First-principles data

At the PET-OMat-S (machine-learned potential) level, NbZrTi2N4 (P4/mmm, #123) shows an average volume per atom of 10.7 Å^3/atom.

According to DFT (LDA), B2 AuZn (Pm-3m) (remark: doubtful) has a mean carrier speed at the Fermi energy of 15.37 10⁵ m/s.